Calculated properties

ScGaAl2N4 (P2/m) by mBJ → hole conductivity effective mass (directional harmonic mean) 0.681 m₀
Cu2CoSiTe4 (I-42m, tetragonal) by GGA-PBE (remark: not the ground state) → density of states within about 0.2 eV of the Fermi energy 0.552 states/eV per atom, near-E_F spin polarization -40.38 %, highest spin moment of any atom 1.840 μB